Simulation summary

Calculations on TaNiSb2 in Pnma, orthorhombic with DFT-r2SCAN yield a modulus of rigidity of 61 GPa and a modulus of elasticity of 158 GPa.
Calculations on GeWO4 in P21/c, monoclinic with DFT-r2SCAN yield a modulus of rigidity of 38 GPa and a modulus of elasticity of 97 GPa.